r2SCAN meta-GGA gives YScSi2O7 (space group C2) (+3.6% biaxial strain in the (001) plane) a longest center-to-vertex distance in the Sc coordination polyhedron of 2.174 Å and an ε⊥ (normal to the (001) plane) of -3.749 %.
r2SCAN meta-GGA predicts that ScGa4Al3N8 (space group Pm) (-1% uniaxial strain along [100]) has a longest center-to-vertex distance in the Sc coordination polyhedron of 2.117 Å and an avg. transverse strain εT of 0.266 %.
GGA-PBEsol gives monoclinic ordered Sc0.5In0.5N (space group C2/m) (+0.8% biaxial strain parallel to (001)) a longest center-to-vertex distance in the Sc coordination polyhedron of 2.302 Å and an ε⊥ (normal to the (001) plane) of -0.499 %.
GGA-PBEsol gives monoclinic ScInO2Se (space group P2/m) (at 5 GPa) a longest center-to-vertex distance in the Sc coordination polyhedron of 1.976 Å and a volume strain εV of -5.380 %.
GGA-PBE gives orthorhombic ScNbN2O (space group Cmmm) ([010] axis strained uniaxially by +2%) a longest center-to-vertex distance in the Sc coordination polyhedron of 1.884 Å and an avg. transverse strain εT of -0.720 %.
GGA-PBE gives monoclinic ordered Sc0.25Ga0.25Al0.5N (space group Pm) (-1.6% biaxial strain parallel to (001)) a longest center-to-vertex distance in the Sc coordination polyhedron of 2.135 Å and an ε⊥ (normal to the (001) plane) of 1.297 %.
GGA-PBEsol gives ScTaO4 (space group Pc) (at 12 GPa) a longest center-to-vertex distance in the Sc coordination polyhedron of 2.175 Å and a volume strain εV of -6.470 %.
GGA-PBEsol predicts that monoclinic scandium indium nitride Sc5InN6 (space group C2/m) (+1% biaxial strain parallel to (100)) has a longest center-to-vertex distance in the Sc coordination polyhedron of 2.297 Å and an ε⊥ (normal to the (100) plane) of -0.512 %.
GGA-PBE gives monoclinic ordered YSc0.5In0.5N2 (space group Cm) ([100] axis strained uniaxially by -2.25%) a longest center-to-vertex distance in the Sc coordination polyhedron of 2.379 Å and an avg. transverse strain εT of 0.516 %.
GGA-PBE predicts that orthorhombic ScGeSbTe4 (space group Cmme) (+0.8% biaxial strain parallel to (001)) has a longest center-to-vertex distance in the Sc coordination polyhedron of 2.982 Å and an ε⊥ (normal to the (001) plane) of -0.622 %.
GGA-PBEsol gives orthorhombic ordered ScGe0.5Si0.5 (space group Amm2) (-0.5% biaxial strain parallel to (001)) a longest center-to-vertex distance in the Sc coordination polyhedron of 2.981 Å and an ε⊥ (normal to the (001) plane) of 0.152 %.
GGA-PBE predicts that monoclinic ordered YScAl0.5In1.5N4 (space group P2) ([001] axis strained uniaxially by +1.5%) has a longest center-to-vertex distance in the Sc coordination polyhedron of 2.343 Å and an avg. transverse strain εT of -0.329 %.
GGA-PBEsol gives monoclinic Sc2Au2O3Se3 (space group C2) ([100] axis strained uniaxially by +1%) a longest center-to-vertex distance in the Sc coordination polyhedron of 1.948 Å and an avg. transverse strain εT of -0.507 %.
GGA-PBEsol gives orthorhombic GeSc2SeTe3 (space group Imm2) a longest center-to-vertex distance in the Sc coordination polyhedron of 2.949 Å.
GGA-PBE gives YSc6AlN8 (space group C2/m) (-0.8% uniaxial strain along [001]) a longest center-to-vertex distance in the Sc coordination polyhedron of 2.311 Å and an avg. transverse strain εT of 0.213 %.
r2SCAN meta-GGA gives Y3Sc2AlN6 (space group Cm) (-0.8% biaxial strain in the (100) plane) a longest center-to-vertex distance in the Sc coordination polyhedron of 2.450 Å and an ε⊥ (normal to the (100) plane) of 0.673 %.